Simulation summary

monoclinic HfO2 in P2_1/c, Cu_{Hf}, total magnetic moment 1 μB for q = 0 and 2 μB for q = -1, metastable configuration at q = 0
functional: DD-r²SCAN + one-dimensional multiphonon theory with HSE06 coupling
remark: the same atoms are lower as another defect; may be a broken-symmetry spin state; the spin is unsure; the host also self-traps holes; from an extrapolated curve; other routes probably dominate; such values missed their lab check badly, and real capture can be far faster
direct multiphonon capture cross-section at 300 K (hole capture at charge -1): 2.9e-15 cm²

β-Si3N4 in P6_3/m, Ge_{N}, N site with 3 Si ligands, mean bond length 1.73 Å, net spin moment 1 μB when the charge is +2 and 0 μB when it is +1
functional: HSE06 + one-dimensional multiphonon theory
remark: one charge is never the lowest (negative U); such values missed their lab check badly, and real capture can be far faster
direct multiphonon capture cross-section at 300 K (hole capture at charge +1): 8.3e-23 cm²
direct multiphonon capture cross-section at 150 K (hole capture at charge +1): 5e-24 cm²
direct multiphonon capture cross-section at 450 K (hole capture at charge +1): 3.5e-22 cm²
direct multiphonon capture coefficient at 300 K (hole capture at charge +1): 9.7e-16 cm³/s
activation energy of the capture cross-section near 300 K (hole capture at charge +1): 0.10 eV